rutile SnO2 [P42/mnm], Ta on Sn's site next to Zn on Sn's site, charge 0, spin 1/2, about Cs symmetry, nucleus: Sn with 6 O at 2.01 to 2.14 Å, 2.14 Å from the atom with the most spin by r2SCAN on HSE06 geometries (remark: the isotropic part lacks core polarization) → isotropic component of the tin-119 hyperfine tensor 151 MHz, A_dip(¹¹⁹Sn) (A∥ = A_iso + 2A_dip) 5.31 MHz